First-principles data

GeSi2O6 (space group C222, no. 21), fixed SnSi2O6 cell by GGA-PBEsol -> calculated minimum direct band gap 3.508 eV
4H-ZnS (space group P63mc), -2.25% biaxial strain in the (0001) plane, other dimensions held by WC -> calculated minimum direct band gap 2.210 eV; vs experiment: unstrained ZnS (4H, P63mc): band gap 3.85 eV
MgZnSbI (space group P3m1, no. 156), fixed MgZnAsI cell by r2SCANh -> calculated minimum direct band gap 0.293 eV
ordered Sc0.5Ga0.5N (space group P3m1, no. 156) by GW (G0W0@PBE) -> calculated minimum direct band gap 3.203 eV
LiSrGaP2 (space group I-4m2, no. 119) by WC -> calculated minimum direct band gap 0.838 eV
La2O3 (space group P-3m1), +1.2% biaxial strain in the (10-10) plane by GGA-PBE -> calculated minimum direct band gap 3.986 eV; vs experiment: La2O3 (C-form, Ia-3): optical gap 5.6 eV (film, onset of strong absorption, UV absorption edge)
ordered CdS0.6Se0.4 (space group Cm, no. 8) by AM05 -> calculated minimum direct band gap 1.001 eV
InCu7O4 (space group C2/m, no. 12), (001) biaxial strain, ε = +1.5% by PBE+D3(BJ) -> calculated minimum direct band gap 0.616 eV